Computed values

When 3R-Nb$_{2}$CS$_{2}$ is calculated with r²SCAN+D3(BJ), the density of states within about 0.2 eV of the Fermi level is 0.307 states/eV per atom.

When the (110) facet of FeAl (iron monoaluminide) (space group No. 221) (film thickness 10.1 Å) is calculated with LDA, the density of states within about 0.2 eV of the Fermi level is 1.073 states/eV per atom, the spin polarisation near the Fermi level is -55.37 % and the largest spin moment on one atom is 1.665 μB.

We ran PBE on body-centered cubic molybdenum (110) (film thickness 4.5 Å) and found that its density of states within about 0.2 eV of the Fermi level is 1.073 states/eV per atom.

We ran PBEsol on WGeSi (100) (space group No. 107) (film thickness 6.5 Å) and found that its density of states within about 0.2 eV of the Fermi level is 0.742 states/eV per atom.

When Al$_{3}$CuAg (space group No. 156) is calculated with LDA, the density of states within about 0.2 eV of the Fermi level is 0.306 states/eV per atom.

When YZrPt2 (space group Amm2) is calculated with PBEsol, the density of states within about 0.2 eV of the Fermi level is 0.667 states/eV per atom and the mean Fermi velocity is 4.032 10⁵ m/s.

When the (110) surface of TiMo6 (space group C2/m) (8.6 Å film) is calculated with PBEsol, the density of states within about 0.2 eV of the Fermi level is 0.911 states/eV per atom.

We ran PBEsol on the (10-10) surface of Nb2C (space group P-3m1) (5.4 Å film) and found that its density of states within about 0.2 eV of the Fermi level is 1.032 states/eV per atom.

We ran r2SCAN on NiPdGe$_{2}$ (100) (space group No. 31) (film thickness 3.5 Å) and found that its density of states within about 0.2 eV of the Fermi level is 0.539 states/eV per atom.

When TiZrGe$_{2}$Si$_{2}$ (100) (space group No. 5) (film thickness 6.5 Å) is calculated with LDA, the density of states within about 0.2 eV of the Fermi level is 0.567 states/eV per atom.

When the (100) surface of MoIrCuAl6 (space group I4mm) (8.0 Å film) is calculated with PBE, the density of states within about 0.2 eV of the Fermi level is 0.493 states/eV per atom.

We ran PBE on the (001) surface of Fe2Co (space group Fmmm) (12.1 Å film) and found that its density of states within about 0.2 eV of the Fermi level is 0.793 states/eV per atom, its spin polarisation near the Fermi level is -55.54 % and its largest spin moment on one atom is 2.703 μB.

We ran PBE on the (100) surface of SrIn2Al2 (space group Imm2) (4.7 Å film) and found that its density of states within about 0.2 eV of the Fermi level is 0.643 states/eV per atom.

When PbSiGe$_{2}$ (010) (space group No. 31) (film thickness 8.5 Å) is calculated with r²SCAN+SOC, the density of states within about 0.2 eV of the Fermi level is 0.265 states/eV per atom.

We ran PBE on PbSr (010) (space group No. 63) (film thickness 6.1 Å) and found that its density of states within about 0.2 eV of the Fermi level is 0.430 states/eV per atom.

We ran r2SCAN on NbTiO$_{4}$ (space group No. 119) and found that its density of states within about 0.2 eV of the Fermi level is 0.403 states/eV per atom, its spin polarisation near the Fermi level is 78.09 % and its largest spin moment on one atom is 0.407 μB.